crystal	method	remark	result
Pt(111) on SiC(110) (zinc blende structure)	r²SCAN+rVV10	this method failed its lab check	interfacial work of separation 4.19 J m⁻²; W_adh (upper limit 2 × metal surface energy) 4.19 J m⁻²; Young's contact angle 5 °
nickel monoaluminide (110)/germanium dioxide (100) (rutile type) stack	r²SCAN+rVV10	this method failed its lab check	interfacial work of separation 1.59 J m⁻²; W_adh (upper limit 2 × metal surface energy) 1.59 J m⁻²; Young's contact angle 102 °
chromium(110)/Co2Si-structured dinickel silicide (100) stack	r²SCAN+rVV10	-	interfacial work of separation 4.35 J m⁻²; W_adh (upper limit 2 × metal surface energy) 4.35 J m⁻²; Young's contact angle 67 °; interface spacing 1.80 angstrom
Fm-3m LaS(100) on P4/nmm TaMoN(001)	r²SCAN+rVV10	-	interfacial work of separation 1.07 J m⁻²; shortest film–substrate distance 2.60 angstrom; contact potential difference (CPD) -0.72 eV
thortveitite-type indium disilicate (010)/cubic lead sulfide (111) interface	r²SCAN+rVV10	-	interfacial work of separation 1.09 J m⁻²; shortest film–substrate distance 2.31 angstrom; interface dipole potential 0.66 eV
C40 tantalum digermanide (0001)/hexagonal BaAgSb(0001) interface	r²SCAN+rVV10	this method failed a lab check: work of separation	interfacial work of separation 0.78 J m⁻²
α-CdP2(010)/pyrochlore gadolinium titanate (100) interface	r²SCAN+rVV10	-	interfacial work of separation 0.73 J m⁻²; shortest film–substrate distance 2.16 angstrom; interface dipole potential 0.08 eV
P-3m1 Ta2C(0001) on 6H SiC(0001)B	r²SCAN+rVV10	this method failed a lab check: work of separation	interfacial work of separation 5.63 J m⁻²